First-principles data

- YPd6Hg5 [Cmmm], (010) surface: r2SCAN meta-GGA adsorption energy of whole H2S in r2SCAN -0.47 eV
- PdNiSi2 [Pmc21], (110)-oriented surface: r2SCAN meta-GGA adsorption energy of whole H2S in r2SCAN -0.40 eV
- FePd8 [I4/mmm], (301) surface: r2SCAN meta-GGA adsorption energy of whole H2S in r2SCAN -0.77 eV
- Pd4Tm3Ge4 [Immm], (121)-oriented surface: r2SCAN meta-GGA adsorption energy of whole H2S in r2SCAN -0.76 eV